{"compound": "MnCo2Pd", "space_group": "P3m1", "method": "PET-OMat-S (machine-learned potential)", "lowest zone-centre optic mode frequency (negative when imaginary) [cm⁻¹]": 73.77}
{"compound": "C16H11ClO", "space_group": "P1", "system": "+2.25% uniaxial strain along [010], other dimensions held", "method": "r2SCAN+rVV10", "remark": "doubtful", "effective mass of electrons [m_e]": 5.91}
{"compound": "Hf2CoCu3Al2", "space_group": "P3m1, trigonal", "system": "+1.6% uniaxial strain along [11-20]", "method": "r2SCAN", "electronic DOS in a window of about ±0.2 eV centered on the Fermi energy [states/eV per atom]": 0.487, "E(ε) − E(0) [meV/atom]": 2.545, "σ (uniaxial, tension positive) [GPa]": 3.377}
{"compound": "CsSe3", "space_group": "P-1, triclinic", "system": "+0.8% uniaxial strain along [001]", "method": "PBE0", "theoretical lowest direct band-gap energy E_dir [eV]": 2.539}
{"compound": "PbMn2F6", "space_group": "P-31m, trigonal", "method": "PBEsol", "V/N [Å³/atom]": 15.3}
{"compound": "Ca2AgBiSe4", "space_group": "P2/m, monoclinic", "method": "SCAN", "V/N [Å³/atom]": 25.6}
{"compound": "Ba2HfSe4", "space_group": "I4/mmm, tetragonal", "method": "HSE06", "theoretical band gap [eV]": 1.19}
{"compound": "C2Cl4N3P", "space_group": "Cmcm", "system": "+1.5% biaxial strain in the (010) plane", "method": "rVV10", "E(ε) − E(0) [meV/atom]": 0.600, "average of the two in-plane principal stresses (tension taken as positive) [GPa]": 0.317}
{"compound": "TaMo3O8", "space_group": "R-3, rhombohedral", "system": "on the lattice of TaRu3O8", "method": "PBEsol", "magnetization M [μB/atom]": 0.49}
{"compound": "ZrCoAs", "space_group": "P4/nmm", "method": "PET-OMat-S (machine-learned potential)", "remark": "without LO-TO splitting", "highest Γ-point phonon frequency [cm⁻¹]": 262}
{"compound": "β-HgS", "method": "LDA+SOC", "remark": "doubtful: it includes the strain energy of another functional's geometry", "total energy with respect to the P3221 structure [meV/atom]": -23.91}
{"compound": "C12H4I4Se2S4", "space_group": "P-1, triclinic", "method": "HSE06+D3(BJ)", "formation energy [eV per atom]": 0.24}
{"compound": "RuIrCo", "space_group": "Pmm2, orthorhombic", "method": "PET-OMat-S (machine-learned potential)", "lowest zone-centre optic mode frequency (negative when imaginary) [cm⁻¹]": 83.88}
{"compound": "MgCdZnHgTe4", "space_group": "Pmm2, orthorhombic", "system": "+2% uniaxial strain along [010]", "method": "PET-MAD-S 1.6 (machine-learned potential)", "V/N [Å³/atom]": 33.4}
{"compound": "chalcopyrite AgGaSe2", "space_group": "I-42d", "system": "+0.75% shear strain between [110] and [001]", "observed": "unstrained AgGaSe2 (chalcopyrite, I-42d): band gap 1.8 eV (298 K)", "method": "HSE06", "theoretical lowest direct band-gap energy E_dir [eV]": 1.419, "hole effective mass (harmonic mean over directions) [m_e]": 0.309, "E(ε) − E(0) [meV/atom]": 0.117, "shearing stress (τ) [GPa]": 0.193}
{"compound": "KInMo2O8", "space_group": "P-3m1, trigonal", "method": "optB88-vdW", "theoretical lowest direct band-gap energy E_dir [eV]": 4.232}